Simulation summary

Calculations on the (121) surface of NiPtS2 (space group P42/m) (no spin) with DFT-r2SCAN yield an E_surf of 0.9 J/m2. Calculations on chalcopyrite CuGaTe2 with AMSET without the carriers' screening of phonons (r2SCAN's bands fitted to HSE06's, with spin-orbit coupling) yield a relative contribution of polar optical phonons to hole scattering in the pure crystal at 600 K of 88 %, a best-to-worst-axis S²σ ratio at 600 K from AMSET, at the hole concentration that maximises the best-axis S²σ of 1.1, a peak thermoelectric power factor (PF) for holes along the most favorable axis calculated with AMSET at 600 K of 30.6 μW/(cm K²), a σ (p = 10¹⁹ cm⁻³, 600 K, AMSET) of 132 S/cm and a μp from AMSET at 600 K and 10¹⁹ holes/cm³ of 83 cm²/(V s). With DFT-r2SCAN, we obtain for InSnTaO6 (space group P312) a volume of 12 Å³ per atom. With DFT-r2SCAN, we obtain for UCdPN (space group P4/nmm) (remark: the magnetic order is undecided) a magnetic moment per atom of 0.5 μB/atom. Calculations on BeSiO3 (space group Aem2) with DFT-r2SCAN yield a theoretical minimum direct energy gap of 6.58 eV. With DFT-r2SCAN, we obtain for ZnGa2GeN4 (space group I-42m) (temperature: 300) a lattice thermal conductivity along the most conductive direction at 300 K (BTE, r2SCAN) of 88.66 W/m·K, an isotopically pure average lattice thermal conductivity at 300 K (r2SCAN, BTE) of 95.26 W/m·K, a four-phonon contribution to the total scattering rate of heat-carrying phonons at 300 K (BTE, r2SCAN) of 3.3 %, a mean free path above which phonons carry half of the heat at 300 K (Boltzmann transport, r²SCAN) of 329.9 nm, a κL along a at 300 K (BTE, r2SCAN) of 84.55 W/m·K and a κph(300 K) parallel to b from the Peierls–Boltzmann equation at the r²SCAN level of 84.55 W/m·K. Calculations on a beta-HBO2(111) slab with DFT-r2SCAN yield an E_surf of 0.3 J/m2. With r2SCAN, Reuss's bound at 300 K, we obtain for SrFe2O4 (space group P2_1) a Reuss bulk modulus KR at 300 K (r2SCAN) of 56.9 GPa. Calculations on Ga4OSe4 (space group P-3m1) with DFT-r2SCAN yield a magnetic moment per atom of 0.0 μB/atom. With TASK, we obtain for Pt2HfS6 (space group P3m1) a theoretical energy difference ΔEg between the smallest direct and fundamental band gaps in TASK of 0.57 eV. Calculations on PbMoO4 (space group I4_1/amd) with DFT-HSE06 yield a theoretical minimum direct energy gap of 4.20 eV, a theoretical density of 5.88 g/cc and a decomposition energy (negative if stable) of 16 meV per atom. Experiment gives PbMoO4 (tetragonal, I41/a) a density of 6.9 g/cm³ (single crystal, 293 K). Calculations on La2AlI3 (space group P-6m2) with DFT-r2SCAN (remark: the magnetic order is undecided) yield a max. atomic moment of 0.38 μB, a net magnetization of 0.06 T, an abs((N_↑ − N_↓)/(N_↑ + N_↓)) at EF of 35 % and an energy change from FM to the most stable non-FM ordering of 0.0 meV per magnetic atom.